Calculated properties

r2SCAN meta-GGA run on monoclinic Cs1 Na2 S1 Se3 Ta1 (Cm) finished: energy of mixing from CsNa2TaS4 and CsNa2TaSe4 in the I-42m structure = -0.864 meV/atom